Simulation summary

Task: estimate the r2SCAN meta-GGA result for MnNiP (P-62m).
Answer: magnetic moment per atom 0.0 μB per atom

Q: What does DFT (PBE) give for Li2MgCl4 (I-4)?
A: The magnetic moment per atom is 0.0 μB per atom.